crystal & case & method & min. Ru-Ru bond distance [Å] & longest Ru-Ru bond distance [Å] & length of the Ru-N bond to the adsorbed species [Å] \\
\hline
bare Ru(0001) & surface Ru atom (bonded to 9 Ru, and to N of the adsorbate; level with the adsorbate-free surface's top heavy atom) beside intact adsorbed 1,2,4-triazole, coverage 0.99 per nm² & r2SCAN+rVV10 & 2.56 & 2.78 & 2.12 \\